{"formula": "FeGa", "sg": "#123", "case": "(2 1 1)-oriented surface", "xc": "r²SCAN", "surface energy per unit area [J m⁻²]": 1.53}
{"formula": "germanium nitride", "sg": "#159", "xc": "an optimally tuned hybrid (PBE-based)", "SR exact-exchange weight from optimal tuning [%]": 22.8, "Wannier spread Ω of the orbital used for tuning [Å²]": 1.30}
{"formula": "BiNi2Sr5", "sg": "#140", "xc": "Ziman's formula (on r²SCAN's electron-phonon coupling, with PBEsol's spin-orbit correction)", "d ln ρe-ph/dT at T = 300 K (r2SCAN, SOC-corrected where applicable) [% per K]": 0.339}
{"formula": "AgCuSnTe4Zn", "sg": "#82", "case": "(2 1 1)-oriented surface", "xc": "r²SCAN+rVV10", "surface energy per unit area [J m⁻²]": 0.50}
{"formula": "FeGe2Mn3", "sg": "#38", "xc": "r²SCAN", "formation energy [eV/atom]": -0.09}
{"formula": "Fe4Ni3", "sg": "#2", "case": "(0 1 3)-oriented surface", "xc": "r²SCAN", "surface energy per unit area [J m⁻²]": 2.30}
{"formula": "C2CrSc", "sg": "#59", "case": "(1 1 1)-oriented surface", "xc": "r²SCAN", "work function Φ [eV]": 2.73}
{"formula": "Hf2N2Ni", "sg": "#139", "xc": "r²SCAN", "formation energy [eV/atom]": -1.59}